First-principles data

We ran spin-polarised G0W0@r2SCAN+U (with r2SCAN+U's spin-orbit coupling added) on tetragonal copper chromite (I4₁/amd, No. 141) (start: r²SCAN+U) and found that its energy of the lowest empty d state above the CBM (G0W0 on r2SCAN+U, with SOC) is 0.00 eV.